Computed values

MgCdZn2O4 (#156), +2.25% (0001) biaxial strain | r2SCAN | strain normal to the (0001) plane: -2.310 %
mawbyite (H2PbFe2As2O10), FM ordering | PBEsol+U | net magnetic moment: 0.6 μB per atom
2H-SnS2 (P-3m1) | HSE06@PBE | calculated band gap: 2.1 eV [measured: band gap 2.2 eV (2H, indirect)]
HfSiC2 (#156) | PBE | formation energy: -0.1 eV per atom
ordered Cd0.5Zn0.5Te (#156), +1% (0001) biaxial strain | PBE | calculated band gap: 0.6 eV
ideal beta-cristobalite germania (#227) | PBE | bulk modulus: 109 GPa [measured: GeO2 (rutile, P42/mnm): bulk modulus 257.6 GPa (ultrasonics)]
MgCuPCl (#123) | PBE+D3 | formation energy: -0.4 eV per atom
K2S3 (potassium trisulfide) (#36), -3% (001) biaxial strain | HSE06@PBE | calculated smallest direct gap: 2.297 eV
In2ScGaO6 (#187) | PBEsol | elastic constant C33: 264.4 GPa | elastic constant C44: 75.62 GPa | Poisson's ratio (Hill average): 0.329 | longitudinal speed of sound in a polycrystal: 6.626 km/s | transverse speed of sound in a polycrystal: 3.343 km/s | elastic Debye temperature: 485.4 K
GeP (germanium phosphide), atomically thin sheet, biaxially strained in plane by +0.5% | PBE0@PBE | calculated band gap: 3.0 eV
MgSiO3 (magnesium metasilicate) (#8), at p = 10 GPa | r2SCAN (remark: doubtful) | hole mass (harmonic mean over directions): 1.667 m_e
IrRuNi2Si4 (Pm) | r2SCAN (remark: doubtful: it includes the strain energy of another functional's geometry) | formation energy: -0.6 eV per atom
TaWAs2 (#25), -1% strain applied along the [001] axis | PBEsol | volume: 16 Å³ per atom
Hf2ZrTiO8 (P2/m), +1.5% uniaxial strain along [001] | WC (remark: doubtful) | mean electron effective mass: 1.43 electron masses
TiVO4 (Cmmm), -2% uniaxial strain along [010] | PBE | lattice constant a: 6.504 Å | lattice constant b: 6.446 Å | lattice constant c: 2.928 Å | density: 4.405 g/cm³ | mean distance to the nearest neighbour: 1.938 Å | shortest distance from Ti to its first shell of neighbours: 1.954 Å
hcp Pd (P63/mmc) | LDA | density of states within about 0.2 eV of the Fermi level: 2.233 states/eV per atom
Hf2Zr2TiN5 (#166) | PBEsol | density of states within about 0.2 eV of the Fermi level: 0.364 states/eV per atom
Mo2Re2S5Se3 (#6), [010] axis strained by +1.6%, remaining dimensions unchanged | PBE+D3(BJ) | density of states within about 0.4 eV of the Fermi level: 0.460 states/eV per atom | energy relative to the unstrained cell: 2.203 meV/atom | uniaxial stress, positive in tension: 2.354 GPa
Zn2SSe (R3m) | PET-OMAD-S (machine-learned potential) | energy relative to the P3m1 structure: -2.69 meV/atom
Ge4Si3C (#6) | PBE | density of states within about 0.2 eV of the Fermi level: 0.144 states/eV per atom
Al4Te2SeS (P3m1), +1.6% biaxial strain in the (0001) plane | PBE+D3(BJ) (remark: without LO-TO splitting) | highest zone-center phonon frequency: 450 cm⁻¹
AuAsF4 (#65) | PBEsol (remark: doubtful) | hole mass (harmonic mean over directions): 0.833 m_e
La2YAl3O9 (#164), -0.8% strain applied along the [11-20] axis | SevenNet-l3i5 (machine-learned potential) | volume: 11 Å³ per atom
BiSbS3, sheet | PBE | mean distance to the nearest neighbour: 2.643 Å | height between the outermost atoms: 6.567 Å | lattice constant a: 3.970 Å | lattice constant b: 7.079 Å | mean distance from the S site to its first shell of neighbours: 2.854 Å
Na6SbBi (P-6m2) | HSE06 | calculated band gap: 0.5 eV
GeTi2O6 (#21) | PBE+U | mean electron effective mass: 1.54 electron masses
LiBiO3 (R-3) | PBEsol | static dielectric constant: 14
TaNbMo3 (#8), -1% strain applied along the [010] axis | rev-vdW-DF2 | calculated band gap: 0.0 eV
Fe2PCl, atomically thin sheet, uniaxially strained by +1% along a shortest lattice vector | LDA (VWN) (remark: doubtful: the cells may differ in a second way, such as a distortion that only some of them made, so their differences needn't come from the stated change) | net magnetic moment: 1.0 μB per atom
HfSnSe4 (#65) | PBE | volume: 28 Å³ per atom
MnI2 (manganese iodide) (#12), +3.6% strain applied along the [010] axis | LDA | largest spin moment on one atom: 4.178 μB | energy relative to the unstrained cell: 5.846 meV/atom | uniaxial stress, positive in tension: 1.631 GPa [measured: unstrained MnI2 (CdI2 type, P-3m1): ordered moment 4.6 μB (for Mn, helimagnetic phase)]
SnGeO3 (Amm2) | B3LYP | calculated band gap: 3.1 eV